Relaxed structures from a DFT study of Ni on Ga's site at the As core of the perfect 60° dislocation in GaAs (F-43m)

They can include metastable forms and reference structures, such as a clean host or a free molecule. Learned potentials proposed many of the starting structures, and made any amorphous part.

The defect in the dipole's cell (As288Ga287Ni, net moment 1 μB), relaxed in r2SCAN:
576
Lattice="18.9511 -19.7375 -0.8986 22.6495 19.7375 0.508 0 0 16.0337" pbc="T T T"
As 24.821 -0.435 -0.227
As 23.01 -3.71 0.011
Ga 18.326 -2.879 -0.005
Ga 25.316 -2.872 0.015
Ga 23.177 -6.173 0.14
As 16.089 -3.752 0.078
As 20.649 -16.86 0.215
Ga 23.031 -16.031 0.217
As 23.192 -13.562 0.24
As 25.608 -10.278 0.232
Ga 20.926 -9.453 0.222
As 20.87 -6.992 0.16
As 27.957 -6.921 0.207
Ga 16.258 -6.192 0.217
As 30.337 -3.434 0.19
Ga 16.125 -16.033 0.27
As 16.275 -13.578 0.325
Ga 25.557 -12.771 0.257
Ga 18.58 -12.74 0.266
As 18.621 -10.284 0.263
Ga 27.953 -9.441 0.272
Ga 30.3 -5.991 0.274
Ga 14.062 -9.472 0.381
As 14 -7.05 0.385
Ga 11.582 -3.026 0.409
As 11.13 -0.638 0.394
As 11.777 -10.277 0.508
Ga 32.881 -2.737 0.496
Ga 9.47 -6.359 0.562
As 7.166 -7.064 0.719
As 40.433 -0.435 0.669
As 33.505 -0.316 0.739
Ga 35.917 0.45 0.695
As 9.396 -3.994 0.774
As 36.462 2.874 0.838
Ga 5.291 -2.89 0.94
Ga 32.139 3.971 1.008
Ga 34.441 7.053 0.96
As 5.714 -0.458 1.093
Ga 8.144 0.24 1.132
Ga 1.206 0.441 1.058
As 29.903 3.11 1.145
As 32.131 6.359 1.059
As 8.831 2.688 1.17
Ga 27.561 7.07 1.24
Ga 29.813 10.272 1.156
Ga 11.356 3.44 1.275
As 11.315 5.996 1.255
Ga 13.651 6.922 1.33
As 13.658 9.445 1.278
As 27.522 9.488 1.256
Ga 25.345 13.586 1.345
Ga 25.443 3.74 1.414
As 18.407 6.154 1.41
As 25.312 6.184 1.354
Ga 20.713 6.984 1.405
As 20.673 9.446 1.379
Ga 16.004 10.273 1.351
Ga 22.979 10.282 1.353
As 23.038 12.739 1.384
As 16.068 12.762 1.356
Ga 18.43 13.56 1.4
As 14.443 -0.535 1.542
As 16.253 2.837 1.465
As 23.209 2.858 1.506
Ga 18.555 3.688 1.493
As 18.634 16.024 1.461
As 25.584 16.031 1.457
Ga 21.013 16.864 1.472
Ga 16.673 0.388 1.669
Ga 23.617 0.419 1.734
As 21.36 -0.442 1.751
As 28.274 -0.358 1.776
As 19.509 -3.717 2.022
Ga 21.787 -2.883 1.986
As 26.602 -3.657 2.064
Ga 14.91 -2.922 2.057
Ga 28.948 -2.771 2.122
Ga 30.269 0.904 2.07
Ga 19.541 -16.022 2.227
Ga 22.042 -12.736 2.243
As 22.093 -10.269 2.228
Ga 24.423 -9.455 2.226
As 17.415 -7.012 2.22
As 24.387 -6.978 2.16
Ga 19.693 -6.171 2.155
Ga 26.715 -6.137 2.187
As 17.203 -16.881 2.261
As 19.711 -13.564 2.263
Ga 15.181 -12.726 2.343
As 29.119 -10.318 2.296
Ga 17.481 -9.458 2.272
As 31.478 -6.885 2.309
As 15.196 -10.292 2.368
Ga 12.848 -6.259 2.406
As 12.721 -3.845 2.38
Ga 10.626 -9.495 2.532
Ga 33.857 -6.12 2.456
As 34.021 -3.635 2.507
As 10.582 -7.091 2.574
Ga 36.461 -2.859 2.571
Ga 6.082 -6.205 2.745
Ni 8.553 -3.063 2.708
As 36.974 -0.428 2.688
Ga 39.358 0.423 2.681
Ga 32.573 0.731 2.786
As 6.389 -3.802 2.908
Ga 35.463 3.795 2.862
As 35.538 6.218 2.94
As 33.173 3.087 2.98
As 2.28 -0.417 3.055
Ga 4.661 0.427 3.094
As 5.211 2.857 3.116
Ga 7.66 3.611 3.147
Ga 30.996 7.116 3.086
As 30.961 9.516 3.143
As 9.051 -0.84 3.185
Ga 28.761 3.903 3.167
As 7.764 6.106 3.165
As 28.718 6.31 3.227
Ga 10.142 6.89 3.237
As 12.676 2.719 3.314
As 24.117 9.455 3.349
Ga 12.489 10.321 3.26
Ga 26.4 10.303 3.278
As 26.435 12.738 3.33
Ga 13.153 0.253 3.425
As 26.597 2.912 3.424
Ga 14.994 3.644 3.427
As 14.882 6.129 3.358
As 21.883 6.16 3.414
Ga 17.209 6.971 3.4
Ga 24.162 7.006 3.362
As 17.183 9.448 3.364
Ga 19.513 10.267 3.382
As 19.578 12.733 3.4
Ga 21.909 13.566 3.397
Ga 24.462 16.884 3.448
As 19.764 2.858 3.523
Ga 22.038 3.703 3.494
As 22.119 16.023 3.464
As 17.894 -0.444 3.721
Ga 20.155 0.41 3.714
Ga 27.042 0.497 3.727
As 24.821 -0.434 3.782
As 23.01 -3.71 4.02
Ga 18.318 -2.879 4.001
Ga 25.317 -2.871 4.023
Ga 23.178 -6.173 4.148
As 16.077 -3.753 4.08
As 20.65 -16.861 4.222
Ga 23.032 -16.028 4.221
As 23.192 -13.56 4.248
As 25.608 -10.277 4.24
Ga 20.927 -9.453 4.23
As 20.871 -6.992 4.168
As 27.958 -6.92 4.216
Ga 16.258 -6.192 4.221
As 30.338 -3.434 4.199
Ga 16.126 -16.034 4.278
As 16.277 -13.579 4.333
Ga 25.557 -12.769 4.264
Ga 18.581 -12.74 4.274
As 18.622 -10.285 4.271
Ga 27.954 -9.44 4.281
Ga 30.301 -5.991 4.282
Ga 14.065 -9.478 4.386
As 14.003 -7.057 4.383
Ga 11.594 -2.978 4.371
As 11.159 -0.6 4.424
As 11.776 -10.275 4.506
Ga 32.881 -2.737 4.504
Ga 9.416 -6.272 4.574
As 7.146 -7.059 4.734
As 9.335 -3.851 4.685
As 40.433 -0.435 4.676
As 33.505 -0.316 4.747
Ga 35.917 0.449 4.703
As 36.463 2.873 4.845
Ga 5.238 -2.879 4.856
Ga 32.139 3.97 5.016
Ga 34.44 7.054 4.964
As 5.733 -0.451 5.09
Ga 1.205 0.44 5.062
Ga 8.153 0.358 5.08
As 32.13 6.359 5.067
As 8.834 2.764 5.164
As 29.903 3.11 5.153
Ga 27.561 7.073 5.25
Ga 29.814 10.273 5.173
Ga 11.364 3.46 5.281
As 11.319 6.01 5.263
Ga 13.654 6.929 5.338
As 13.66 9.45 5.286
As 27.521 9.492 5.268
Ga 25.34 13.587 5.348
Ga 25.444 3.741 5.422
As 18.406 6.153 5.418
As 25.313 6.186 5.363
Ga 20.712 6.983 5.413
As 20.672 9.445 5.386
Ga 16.005 10.275 5.359
Ga 22.977 10.281 5.361
As 23.035 12.738 5.391
As 16.068 12.764 5.364
Ga 18.43 13.56 5.407
As 25.548 16.035 5.425
As 16.252 2.836 5.474
As 23.209 2.859 5.514
Ga 18.554 3.687 5.502
As 18.633 16.024 5.468
Ga 21.012 16.865 5.477
As 14.442 -0.534 5.552
Ga 16.673 0.386 5.681
Ga 23.616 0.419 5.742
As 21.36 -0.442 5.76
As 28.274 -0.357 5.784
As 19.507 -3.718 6.025
Ga 14.881 -2.928 6.049
Ga 21.786 -2.883 5.992
As 26.602 -3.657 6.072
Ga 28.949 -2.771 6.132
Ga 30.269 0.904 6.079
Ga 19.542 -16.023 6.234
As 22.093 -10.269 6.237
Ga 24.424 -9.455 6.234
As 17.414 -7.013 6.225
As 24.388 -6.978 6.169
Ga 19.693 -6.172 6.162
Ga 26.715 -6.137 6.195
As 17.204 -16.882 6.269
As 19.712 -13.564 6.271
Ga 22.042 -12.735 6.252
As 29.12 -10.314 6.305
Ga 17.481 -9.459 6.279
As 31.478 -6.883 6.318
Ga 15.182 -12.728 6.351
As 15.197 -10.294 6.375
Ga 12.858 -6.272 6.402
As 12.684 -3.867 6.367
Ga 10.617 -9.483 6.515
Ga 33.857 -6.12 6.464
As 34.022 -3.635 6.515
As 10.577 -7.069 6.552
Ga 36.461 -2.86 6.58
As 36.975 -0.428 6.696
Ga 39.358 0.422 6.688
Ga 6.071 -6.202 6.764
Ga 8.435 -3.052 6.817
Ga 32.573 0.731 6.795
As 6.145 -3.771 6.888
Ga 35.464 3.794 6.869
As 35.538 6.218 6.944
As 33.173 3.087 6.989
As 9.047 -0.698 7.125
As 2.281 -0.416 7.059
Ga 4.662 0.429 7.084
As 5.212 2.861 7.121
Ga 30.997 7.113 7.096
Ga 7.657 3.628 7.161
Ga 28.76 3.903 7.175
As 7.762 6.118 7.178
As 28.717 6.31 7.236
Ga 10.142 6.894 7.247
As 30.96 9.514 7.154
As 12.667 2.71 7.323
Ga 12.489 10.323 7.269
Ga 26.393 10.305 7.288
As 26.425 12.74 7.34
Ga 13.137 0.238 7.434
As 26.597 2.912 7.433
Ga 14.988 3.638 7.435
As 14.88 6.125 7.366
As 21.882 6.159 7.423
Ga 17.207 6.968 7.409
Ga 24.16 7.006 7.371
As 17.182 9.446 7.372
As 24.113 9.455 7.358
Ga 19.511 10.265 7.39
As 19.577 12.732 7.408
Ga 21.908 13.566 7.404
Ga 24.462 16.887 7.444
As 19.764 2.857 7.532
Ga 22.038 3.702 7.503
As 22.118 16.023 7.468
As 17.894 -0.445 7.731
Ga 20.155 0.409 7.723
Ga 27.041 0.496 7.736
As 24.821 -0.434 7.79
As 23.008 -3.711 8.027
Ga 18.31 -2.882 7.999
Ga 25.316 -2.872 8.031
As 16.065 -3.753 8.075
As 20.651 -16.862 8.231
Ga 23.032 -16.029 8.229
Ga 20.927 -9.454 8.239
As 20.87 -6.993 8.176
As 27.958 -6.919 8.225
Ga 16.256 -6.192 8.225
Ga 23.178 -6.175 8.157
As 30.34 -3.433 8.208
Ga 16.127 -16.034 8.286
As 16.277 -13.58 8.341
As 23.192 -13.561 8.257
Ga 25.555 -12.764 8.276
Ga 18.582 -12.741 8.283
As 18.622 -10.285 8.279
As 25.608 -10.273 8.251
Ga 27.954 -9.438 8.291
Ga 30.301 -5.99 8.291
Ga 14.064 -9.48 8.392
As 14 -7.059 8.391
Ga 11.638 -3.018 8.416
As 11.14 -0.643 8.418
As 11.771 -10.266 8.497
Ga 32.885 -2.737 8.514
Ga 9.464 -6.362 8.615
As 7.157 -7.051 8.741
As 9.467 -3.981 8.75
As 40.434 -0.435 8.684
Ga 35.919 0.448 8.712
As 33.508 -0.316 8.755
Ga 5.162 -2.853 8.915
As 36.464 2.872 8.852
Ga 32.14 3.969 9.024
Ga 34.438 7.06 8.962
As 5.71 -0.437 9.101
Ga 8.132 0.347 9.106
Ga 1.207 0.439 9.069
As 32.131 6.358 9.075
As 8.824 2.755 9.172
As 29.904 3.109 9.161
Ga 29.811 10.28 9.18
Ga 11.358 3.455 9.29
As 11.317 6.006 9.272
Ga 13.652 6.926 9.347
Ga 27.561 7.073 9.258
As 13.659 9.448 9.294
As 27.521 9.493 9.275
Ga 25.444 3.741 9.431
As 18.405 6.153 9.427
As 25.313 6.186 9.371
Ga 20.711 6.982 9.422
As 20.669 9.444 9.395
Ga 16.004 10.274 9.368
Ga 22.973 10.28 9.37
As 23.028 12.737 9.401
As 16.068 12.763 9.373
Ga 18.429 13.559 9.416
Ga 25.331 13.587 9.361
As 25.501 16.039 9.449
As 16.251 2.836 9.482
As 23.209 2.858 9.523
Ga 18.553 3.687 9.51
As 18.634 16.023 9.477
Ga 21.012 16.865 9.484
As 14.442 -0.54 9.561
Ga 16.67 0.387 9.688
As 21.36 -0.442 9.768
As 28.274 -0.358 9.792
Ga 23.616 0.419 9.751
As 19.5 -3.717 10.03
Ga 21.78 -2.884 9.997
As 26.601 -3.657 10.08
Ga 14.928 -2.926 10.077
Ga 28.948 -2.771 10.139
Ga 30.27 0.903 10.087
Ga 19.543 -16.026 10.244
As 22.092 -10.271 10.247
Ga 24.423 -9.457 10.247
As 17.411 -7.011 10.231
As 24.387 -6.98 10.179
Ga 19.691 -6.171 10.169
Ga 26.714 -6.138 10.204
As 17.204 -16.882 10.278
As 19.711 -13.566 10.281
Ga 22.042 -12.738 10.262
As 29.12 -10.317 10.314
Ga 17.479 -9.458 10.286
As 31.479 -6.884 10.327
Ga 15.181 -12.727 10.358
As 15.194 -10.292 10.383
Ga 12.868 -6.266 10.416
As 12.749 -3.855 10.396
Ga 10.637 -9.522 10.538
Ga 33.858 -6.12 10.473
As 34.026 -3.635 10.526
As 10.612 -7.125 10.585
Ga 36.468 -2.86 10.592
As 36.977 -0.427 10.706
Ga 39.361 0.421 10.699
Ga 6.074 -6.209 10.772
Ga 8.456 -3.087 10.794
Ga 32.574 0.73 10.802
As 6.159 -3.778 10.885
Ga 35.463 3.797 10.873
As 35.536 6.222 10.945
As 33.174 3.086 10.996
As 9.045 -0.724 11.123
As 2.274 -0.415 11.071
Ga 4.652 0.436 11.104
As 5.208 2.863 11.134
Ga 30.995 7.114 11.103
Ga 7.655 3.623 11.172
Ga 28.76 3.902 11.183
As 7.762 6.114 11.188
As 28.717 6.309 11.244
As 30.964 9.514 11.158
As 12.667 2.705 11.331
Ga 10.141 6.891 11.257
Ga 12.489 10.321 11.278
Ga 26.393 10.304 11.296
As 26.426 12.739 11.347
Ga 13.142 0.233 11.445
As 26.597 2.912 11.441
Ga 14.986 3.637 11.444
As 14.878 6.124 11.374
As 21.882 6.159 11.431
Ga 17.206 6.967 11.417
Ga 24.16 7.006 11.38
As 17.18 9.445 11.381
As 24.112 9.455 11.366
Ga 19.509 10.264 11.4
As 19.574 12.73 11.418
Ga 21.903 13.564 11.415
As 19.764 2.858 11.54
Ga 22.038 3.703 11.511
As 22.103 16.022 11.485
Ga 24.436 16.891 11.471
As 17.895 -0.445 11.738
Ga 20.155 0.41 11.732
Ga 27.041 0.496 11.744
As 24.821 -0.435 11.798
As 23.006 -3.71 12.033
Ga 18.326 -2.88 12.019
Ga 25.314 -2.872 12.038
As 16.089 -3.753 12.103
As 20.65 -16.863 12.243
Ga 23.031 -16.032 12.244
Ga 20.924 -9.453 12.246
As 20.867 -6.992 12.184
As 27.958 -6.921 12.233
Ga 16.264 -6.192 12.238
Ga 23.175 -6.173 12.165
As 30.338 -3.434 12.216
Ga 16.125 -16.033 12.294
As 23.192 -13.564 12.269
Ga 25.558 -12.777 12.291
Ga 18.579 -12.74 12.291
As 18.619 -10.283 12.287
As 25.608 -10.282 12.263
Ga 27.953 -9.442 12.3
Ga 30.3 -5.991 12.299
As 16.274 -13.578 12.35
Ga 14.067 -9.478 12.404
As 14.009 -7.056 12.405
Ga 11.651 -3.023 12.423
As 11.138 -0.649 12.416
As 11.785 -10.291 12.519
Ga 32.883 -2.737 12.521
Ga 9.475 -6.381 12.618
As 7.162 -7.055 12.746
As 9.484 -4.002 12.73
As 40.434 -0.435 12.696
Ga 35.917 0.452 12.72
As 33.506 -0.315 12.764
Ga 5.179 -2.859 12.919
As 36.46 2.878 12.86
Ga 32.139 3.968 13.032
Ga 34.445 7.043 12.977
As 5.712 -0.444 13.109
Ga 8.136 0.325 13.114
Ga 1.206 0.438 13.085
As 32.132 6.356 13.082
As 8.826 2.738 13.178
As 29.903 3.108 13.169
Ga 29.814 10.277 13.186
Ga 11.358 3.448 13.299
As 11.316 6.001 13.281
Ga 27.561 7.072 13.266
As 13.659 9.447 13.303
As 27.522 9.492 13.282
Ga 25.444 3.741 13.439
As 18.405 6.152 13.435
As 25.313 6.186 13.379
Ga 13.651 6.924 13.355
Ga 20.711 6.982 13.43
As 20.67 9.444 13.403
Ga 16.004 10.273 13.377
Ga 22.974 10.28 13.378
As 23.03 12.737 13.409
As 16.068 12.762 13.383
Ga 18.43 13.559 13.427
Ga 25.335 13.585 13.369
As 16.251 2.835 13.491
As 23.209 2.859 13.531
Ga 18.553 3.686 13.519
As 18.639 16.023 13.493
As 25.514 16.037 13.457
Ga 21.021 16.864 13.509
As 14.442 -0.542 13.569
Ga 16.671 0.386 13.695
As 21.361 -0.441 13.776
As 28.273 -0.358 13.801
Ga 23.617 0.42 13.759
As 19.512 -3.716 14.046
Ga 21.788 -2.883 14.01
As 26.6 -3.657 14.088
Ga 14.918 -2.928 14.091
Ga 28.947 -2.772 14.147
Ga 30.269 0.902 14.095
As 17.413 -7.011 14.247
As 24.386 -6.978 14.186
Ga 19.692 -6.171 14.181
Ga 26.714 -6.138 14.212
As 17.202 -16.88 14.286
Ga 19.54 -16.022 14.253
As 19.709 -13.563 14.288
Ga 22.04 -12.736 14.27
As 22.091 -10.269 14.254
As 29.119 -10.321 14.322
Ga 17.48 -9.457 14.297
Ga 24.422 -9.455 14.252
As 31.477 -6.886 14.335
Ga 15.18 -12.725 14.369
As 15.194 -10.29 14.396
Ga 12.866 -6.259 14.425
As 12.731 -3.847 14.422
Ga 10.64 -9.53 14.547
Ga 33.856 -6.12 14.481
As 34.021 -3.635 14.533
As 10.619 -7.137 14.588
Ga 36.46 -2.858 14.598
As 36.974 -0.426 14.713
Ga 39.358 0.424 14.708
Ga 6.08 -6.215 14.779
Ga 8.498 -3.126 14.782
Ga 32.573 0.731 14.812
As 6.185 -3.786 14.889
Ga 35.463 3.796 14.887
As 33.173 3.087 15.006
As 35.537 6.219 14.966
As 9.043 -0.747 15.133
As 2.282 -0.417 15.084
Ga 4.66 0.421 15.119
As 5.21 2.851 15.146
Ga 30.996 7.111 15.11
Ga 7.661 3.587 15.19
Ga 28.76 3.901 15.191
As 7.766 6.09 15.202
As 30.965 9.51 15.165
As 12.667 2.702 15.34
As 28.718 6.307 15.251
Ga 10.14 6.885 15.266
Ga 12.488 10.319 15.286
Ga 26.395 10.303 15.303
As 26.597 2.911 15.449
As 14.879 6.123 15.383
As 21.882 6.159 15.439
Ga 17.207 6.967 15.426
Ga 24.161 7.006 15.387
As 17.182 9.446 15.389
As 24.114 9.454 15.374
Ga 19.512 10.266 15.409
As 19.579 12.732 15.427
As 26.43 12.738 15.353
Ga 21.911 13.566 15.425
Ga 13.137 0.228 15.452
As 19.765 2.858 15.548
Ga 14.986 3.636 15.452
Ga 22.038 3.703 15.519
As 22.136 16.022 15.504
Ga 24.488 16.884 15.499
As 17.896 -0.444 15.746
Ga 20.156 0.411 15.739
Ga 27.041 0.496 15.752
